Computed values

SrHfZr$_2$N$_4$ (strontium hafnium zirconium nitride) [R3m], neutral vacant Sr site ($\mathrm{Va_{Sr}}$), 32-atom supercell by r2SCAN -> density of states within about 0.4 eV of the Fermi level 0.212 states/eV per atom